Calculated properties

Q: What does PBEsol give for a neutral silicon monovacancy (next to 2 Ge and 2 Si) in orthorhombic GeSi₃ [Pmm2, #25] (32-atom cell) (remark: doubtful)?
A: The net spin magnetic moment per cell is 0.480 Bohr magnetons and the largest single-site spin moment (m_max) is 0.070 Bohr magnetons.

Q: What does r²SCAN+D3(BJ)-ATM give for P substituting for O (4-fold site) in fergusonite LuNbO4 [C2/c] (12.5% P)?
A: The net spin magnetic moment per cell is 1 Bohr magnetons and the largest single-site spin moment (m_max) is 0.455 Bohr magnetons.

Q: What does r²SCAN+D3(BJ) give for a substitutional chlorine impurity at the sulfur site in orthorhombic WMoSSe₃ [Pmm2, #25] (1 in 8)?
A: The net spin magnetic moment per cell is 1 Bohr magnetons and the largest single-site spin moment (m_max) is 0.445 Bohr magnetons.

Q: What does HSE06 give for V substituting for Hf in Hf2Zr3TiN6 [C2/m] (1 in 6) (remark: doubtful)?
A: The net spin magnetic moment per cell is 0.203 Bohr magnetons.

Task: estimate the r2SCAN result for Ta substituting for Zr (site 2 of 2) in HfZr3O8 [I-42m] (1 in 12).
Answer: net spin magnetic moment per cell 0.999 Bohr magnetons and largest single-site spin moment (m_max) 0.705 Bohr magnetons

Task: estimate the revTPSS result for a neutral sulfur monovacancy in trigonal Hf₂SSe₃ [P3m1, #156] (24-atom cell) (remark: doubtful: the moment doesn't fit the electron count, so bands are partly filled on this k-mesh).
Answer: net spin magnetic moment per cell 1.739 Bohr magnetons and largest single-site spin moment (m_max) 0.238 Bohr magnetons

Task: estimate the DD-PBE0 result for a substitutional arsenic impurity at the tellurium site in trigonal Pb₂CdSeTe₂ [P3̄m1, #164] (1 in 8) (remark: doubtful).
Answer: net spin magnetic moment per cell 0.500 Bohr magnetons and largest single-site spin moment (m_max) 0.057 Bohr magnetons

Task: estimate the PBEsol result for a neutral aluminum monovacancy (site 2 of 3) in tetragonal ScAlN₂ [P4mm, #99] (48-atom cell) (remark: doubtful).
Answer: net spin magnetic moment per cell 1.089 Bohr magnetons

Q: What does TASK give for a substitutional tin impurity at the tellurium site in cubic BeTe [F4̄3m, #216] (1 in 27)?
A: The net spin magnetic moment per cell is 1.978 Bohr magnetons and the largest single-site spin moment (m_max) is 0.585 Bohr magnetons.

Q: What does BEEF-vdW give for a neutral potassium interstitial in monoclinic K₂CdSnS₄ [C2, #5] (32-atom cell) (remark: doubtful: the moment doesn't fit the electron count, so bands are partly filled on this k-mesh)?
A: The net spin magnetic moment per cell is 0.749 Bohr magnetons and the largest single-site spin moment (m_max) is 0.161 Bohr magnetons.

Q: What does r²SCAN+rVV10 give for a substitutional copper impurity at the magnesium site in trigonal BaMg₂FeH₈ [P3̄m1, #164] (1 in 6)?
A: The net spin magnetic moment per cell is 1 Bohr magnetons and the largest single-site spin moment (m_max) is 0.275 Bohr magnetons.

Q: What does r2SCAN give for Te substituting for Br in FrMnBr3 [P63/mmc] (1 in 18) (remark: not the ground state)?
A: The net spin magnetic moment per cell is 29 Bohr magnetons and the largest single-site spin moment (m_max) is 4.597 Bohr magnetons.

Task: estimate the PBEsol result for a substitutional sulfur impurity at the fluorine site (site 1 of 2) in monoclinic In₂TiF₆ [C2/m, #12] (1 in 18) (remark: doubtful).
Answer: net spin magnetic moment per cell 0.981 Bohr magnetons

Task: estimate the r2SCAN result for a neutral oxygen monovacancy (site 1 of 3) in monoclinic BaMnAs₂O₈ [C2/m, #12] (36-atom cell) (remark: not the ground state).
Answer: net spin magnetic moment per cell 9 Bohr magnetons and largest single-site spin moment (m_max) 2.785 Bohr magnetons

Q: What does SOGGA give for a neutral magnesium monovacancy (site 3 of 3) in orthorhombic Mg₂ZnO₃ [Cmmm, #65] (48-atom cell) (remark: doubtful)?
A: The net spin magnetic moment per cell is 0.185 Bohr magnetons and the largest single-site spin moment (m_max) is 0.014 Bohr magnetons.

Task: estimate the GAM result for a neutral germanium monovacancy (6-fold site) in monoclinic CdZnGeO₄ [Cm, #8] (28-atom cell).
Answer: net spin magnetic moment per cell 4.001 Bohr magnetons and largest single-site spin moment (m_max) 0.688 Bohr magnetons

Q: What does HSE06 give for Ir substituting for Sn in kesterite Cu2ZnSnSe4 [I-4] (12.5% Ir) (remark: doubtful: the k-mesh, or the interpolation on it, may be too coarse)?
A: The net spin magnetic moment per cell is 1 Bohr magnetons and the largest single-site spin moment (m_max) is 0.031 Bohr magnetons.

Task: estimate the r²SCAN+rVV10 result for a substitutional ruthenium impurity at the tantalum site in monoclinic Ba₂BiTaO₆ [C2/m, #12] (1 in 4).
Answer: net spin magnetic moment per cell 3 Bohr magnetons and largest single-site spin moment (m_max) 1.822 Bohr magnetons

Task: estimate the WC result for Hg substituting for In in MgAg2InF7 [Imma] (1 in 4).
Answer: net spin magnetic moment per cell 1 Bohr magnetons and largest single-site spin moment (m_max) 0.310 Bohr magnetons

Q: What does rVV10 give for a substitutional lead impurity at the gallium site (site 3 of 3) in trigonal InGa₃Al₄Se₈ [P3m1, #156] (1 in 9) (remark: doubtful)?
A: The net spin magnetic moment per cell is 0.250 Bohr magnetons and the largest single-site spin moment (m_max) is 0.032 Bohr magnetons.

Q: What does BEEF-vdW give for a substitutional bromine impurity at the oxygen site in scheelite-type HfGeO₄ (1 in 16)?
A: The net spin magnetic moment per cell is 1 Bohr magnetons and the largest single-site spin moment (m_max) is 0.305 Bohr magnetons.

Q: What does HSE06 give for a substitutional lead impurity at the gallium site (site 2 of 3) in rhombohedral MnGa [R3̄m, #166] (1 in 13) (remark: doubtful)?
A: The net spin magnetic moment per cell is 45.77 Bohr magnetons.

Q: What does PBEsol give for a substitutional germanium impurity at the phosphorus site in rhombohedral Sr₂CaP₂O₈ [R3̄m, #166] (1 in 8)?
A: The net spin magnetic moment per cell is 0.999 Bohr magnetons and the largest single-site spin moment (m_max) is 0.262 Bohr magnetons.

Q: What does r2SCAN give for a substitutional magnesium impurity at the thallium site in monoclinic HgTl₂SnI₄ [C2/m, #12] (25% Mg) (remark: doubtful: the cells may differ in a second way, such as a distortion that only some of them made, so their differences needn't come from the stated change)?
A: The net spin magnetic moment per cell is 1 Bohr magnetons and the largest single-site spin moment (m_max) is 0.338 Bohr magnetons.